Computed values

Calculations on InFrO2 (space group #122) (uniaxially strained by +2% along [100], zero transverse strain) with DFT-r2SCAN yield a strain energy of 2.656 meV atom⁻¹ and a tension-positive uniaxial stress of 1.929 GPa.